DFT results

1. HgAl2Te4 [I-4], (110) surface, ending in half a plane of Te over Al and, on the other side, ending in half a plane of Te over Te and HgAl: r2SCAN+rVV10 mean specific surface energy 0.64 J/m², directionally averaged mean tensile surface stress f 0.4 N/m
2. Ca6Cu2Sn7 [C2/m], (201) surface, ending in Ca over Ca and Ca and, on the other side, ending in Sn over Ca: r2SCAN mean specific surface energy 0.51 J/m², directionally averaged mean tensile surface stress f 0.6 N/m